At the HSE06 on r2SCAN geometries level, a hydroxyl's O at interstitial H (charge -1; with two electrons trapped on metals) in amorphous In-Ga-Zn oxide (In:Ga:Zn = 1:2:1) (remark: such values missed their lab check; a learned potential made the glass; some sites may ionize in a larger cell; most sites include a lasting rearrangement of the glass; most sites are probably less stable than at charge +1) shows a ¹⁷O C_Q magnitude (mean of 16 sites) of 5.85 MHz, a minimum magnitude of the ¹⁷O quadrupolar coupling constant C_Q over 16 sites of 3.84 MHz, a maximum absolute nuclear quadrupole coupling constant C_Q of oxygen-17 among 16 sites of 7.77 MHz, a standard deviation (1σ) of the magnitude of the ¹⁷O quadrupolar coupling constant C_Q over 16 sites of 1.07 MHz, an average absolute ¹⁷O quadrupole coupling constant C_Q for the 3 sites where O is bonded to 1 Ga and 1 Zn of 6.61 MHz and an average absolute ¹⁷O quadrupole coupling constant C_Q for the 5 sites where O is bonded to 1 In and 1 Ga of 5.62 MHz. According to GGA-PBEsol, the Y-Au compound YAu [Cmcm] (r2SCAN-relaxed structure, a < c < b) has a G/A (ballistic) across (001) of 0.476 ×10¹⁵ S/m², a G/A (ballistic) across (100) of 0.467 ×10¹⁵ S/m², a G/A (ballistic) across (010) of 0.440 ×10¹⁵ S/m², a G/A (ballistic) across (110) of 0.488 ×10¹⁵ S/m², a G/A (ballistic) across (101) of 0.515 ×10¹⁵ S/m² and a G/A (ballistic) across (011) of 0.466 ×10¹⁵ S/m². According to HSE06 on r2SCAN geometries, an O atom (bonded to 2 In and 2 Ga; 3.17 Å from the defect) at an O vacancy holding one H (charge -1; as H on metal; the missing O was bonded to 3 In and 1 Ga; nearest metals Ga at 1.7 Å, In at 1.8 Å, In at 2.5 Å, Ga at 3.6 Å and Ga at 3.7 Å) in amorphous In-Ga oxide (In:Ga = 1:1) (remark: such values missed their lab check; a learned potential made the glass; metals trap two of the electrons, and in HSE06 such forms are almost never as stable as charge +1) has a ¹⁷O quadrupolar coupling constant C_Q of 2.35 MHz. According to rev-vdW-DF2//r2SCAN+rVV10, the reaction Ga* + 3 F* + 2 Si(CH3)3(OCH3)(g) → Ga vacancy + GaF(OCH3)2(g) + 2 SiF(CH3)3(g) at a top Ga atom (originally bonded to 5 F) on fivefold site on the (01-12) surface of GaF3 (lateral cell area of 2.01 nm²) (remark: r2SCAN+rVV10 missed its lab check on which materials etch) has an overall reaction energy, normalised to the number of atoms removed of 3.14 eV. According to RPBE//rev-vdW-DF2, the reaction Mo((CH3)3CN)2(N(CH3)2)2* → Mo((CH3)3CN)2(CH3NCH2)(N(CH3)2)* + H* on Mo(110) precovered with 1.7 N(CH3)2 per nm² (simulation cell of 1.75 nm² in the surface plane) (remark: the reactant is unbound in this method, so this means little) has an ETS − EIS, with the adsorbed reactant as initial state of 0.87 eV. According to RPBE//rev-vdW-DF2, Cu(111) with adsorbed SiH2Cl2 (remark: the same calculation in rev-vdW-DF2 missed its lab check) has a binding energy to the surface (negative if bound) of 0.46 eV and a formation energy (gas-phase references: HCl, SiH4, H2) of -0.97 eV. At the r2SCAN-D4//ωB97X-D3(BJ) level, gaseous ZrCpMe2 (name: (cyclopentadienyl)dimethylzirconium) (remark: not checked against measurements; a ground state's spin is unsure) shows an electron affinity (adiabatic) of 0.24 eV and a vertical photodetachment energy of the anion of 0.31 eV. At the HSE06 on r2SCAN geometries level, an In atom (bonded to 4 O and 1 H; to 5 O without the defect; 1.90 Å from the defect) at an O vacancy holding one H (charge +1; as H on metal; the missing O was bonded to 1 In and 2 Ga; nearest metals Zn at 2.0 Å, In at 2.3 Å, Ga at 2.7 Å, Ga at 3.1 Å and Ga at 3.4 Å) in amorphous indium gallium zinc oxide with an atomic ratio of In:Ga:Zn = 1:4:1 (remark: such values missed their lab check, which had only other elements; a learned potential made the glass; includes a lasting rearrangement of the glass) shows a ¹¹⁵In nuclear quadrupole coupling constant (C_Q) of -101 MHz. At the r²SCAN level, an O atom (bonded to 1 In and 2 Ga at 1.83 to 2.13 Å) in amorphous indium gallium zinc oxide with an atomic ratio of In:Ga:Zn = 2:1:1 (defect-free, melt-quenched sample 3) (remark: such values missed their lab check; a learned potential made the glass) shows a ¹⁷O quadrupolar coupling constant C_Q of 5.53 MHz and an electric field gradient asymmetry parameter of 0.53. At the harmonic transition-state theory on rev-vdW-DF2 level, the reaction CHCHC* → C2H2* + C* on Al-terminated θ-CuAl2(001) (remark: this method missed its lab check on barriers) shows a log10 of the forward rate constant in s⁻¹ at 200 °C of 1.2, a log10 of the forward rate constant in s⁻¹ at 300 °C of 3.2, a log10 of the forward rate constant in s⁻¹ at 400 °C of 4.6 and a 300 °C reverse rate constant per site at unit coverages, log10(k/s⁻¹) of 7.3. At the PBE0-D3(BJ)/SMD//B3LYP-D4 level, Si-Cl hydrolysis (aq., HF-assisted, SiH2(SiH3)-Cl cluster for post-halogen-etch Si) (microsolvated by 3 extra waters, 1 mol/L etchant, associative route) (remark: this method missed its lab check; rough, as its top isn't a saddle) shows a largest free energy barrier at 25 °C measured from the reactants or any preceding minimum of 37.1 kJ/mol and a log10 of the Eyring rate constant per bond (s⁻¹) at 25 °C and 1 M etchant of 6.3. At the HISS level, a near-interface hydrogen interstitial in HfO2/SiO2/strained Si0.75Ge0.25(001) (lattice-matched in plane to Si) (0.7 Å into the amorphous SiO2 from interface 4, the lower (001) face of Si0.75Ge0.25 against SiO2, bonded to 1 O at charge +1, bonded to 1 Si at charge -1) (remark: one site in one model; shallow levels aren't counted; its depth differs with its charge) shows a thermodynamically stable charge state for EF at the Si0.75Ge0.25 valence band maximum of 1 e and a stable defect charge state at EF = EC of Si0.75Ge0.25 of -1 e. At the r2SCAN+rVV10 level, the ligand transfer F* + AlCl(CH3)2 → CH3* + AlFCl(CH3), which hands CH3 to a top Al atom (originally bonded to 4 F and 2 O) on non-crystalline AlOF (lateral cell area of 1.39 nm²) (remark: one site of one small amorphous model; other bonds change too; the starting site has a lower form) shows a ZPE correction to the activation energy from the adsorbed state of 0.02 eV and a ΔZPE of adsorption before reaction of 0.05 eV. At the r²SCAN level, F diffusing interstitially in titanium(III) nitride [Fm-3m] (highest saddle point for 3D diffusion, F coordinated by 4 Ti and 2 N, host N displaced from lattice sites) shows a lower F vibrational frequency ħω normal to the jump path in a rigid host lattice of 71 meV and a vibrational quantum of F for the higher of two modes orthogonal to the reaction coordinate (rigid host) of 79 meV. According to LAK on r2SCAN geometries, an In atom (bonded to 5 O; 3.65 Å from the defect) at interstitial H (charge -1; as a hydroxyl; nearest metals Zn at 2.3 Å, Zn at 2.5 Å, In at 2.6 Å, In at 2.6 Å and In at 2.9 Å) in amorphous indium gallium zinc oxide with an atomic ratio of In:Ga:Zn = 3:1:2 (remark: such values missed their lab check, which had only other elements; a learned potential made the glass; it may ionize in a larger cell; metals trap two of the electrons, and in HSE06 such forms are almost never as stable as charge +1) has a ¹¹⁵In nuclear quadrupole coupling constant (C_Q) of 155 MHz. According to PBE0-D3(BJ)//ωB97X-D3(BJ), gaseous InH2(NiPr2) (name: (diisopropylamido)dihydridoindium) (remark: not checked against measurements) has a vertical IP of 7.38 eV, an ionization energy (adiabatic) of 6.83 eV, an electron affinity (adiabatic) of 0.46 eV and a vertical photodetachment energy of the anion of 1.16 eV.